First-principles data

We ran r2SCAN+rVV10 on NiVTe₂ (Pmna, no. 53) and found that its energy of the FM state above the lowest magnetic order (collinear or noncollinear) is 48 meV per magnetic atom. When silver metatitanate (C2/c, no. 15) is calculated with r²SCAN, the electronic part of the relative permittivity at the r²SCAN level is 6.23. When an Ag substitutional on Mg (Ag_Mg) in ordered MgSiAs₁.₅P₀.₅ (C2, no. 5) is calculated with the study of a defect (r2SCAN, against HSE06's band edges), the defect formation energy E_f (E_F at midgap, most favorable chemical potentials) is 0.59 eV and the formation energy of the defect on its preferred site (Fermi level at midgap, most favourable chemical potentials) is 0.59 eV. We ran r2SCAN+rVV10 on Ba₃Bi₅ (Fdd2, no. 43) and found that its theoretical energy gap is 0.00 eV. We ran the study of a defect (r2SCAN, along one configuration coordinate) on Ge on S's site in Cu2Al2Se3S (C2) and found that its defect luminescence FWHM at 300 K is 0.25 eV and its Huang-Rhys factor of the defect is 5.9. When MgSc₂Te₄ (C2/m, no. 12) is calculated with HSE, the ΔH_f is -1.33 eV per atom. We ran r²SCAN on the (111) surface of TiAuAl2 (P4/mmm) and found that its E_vac − E_F is 4.39 eV. We ran r²SCAN on Al₁₁O₁₅N (001) (P1, no. 1) and found that its surface formation energy is 1.58 J/m².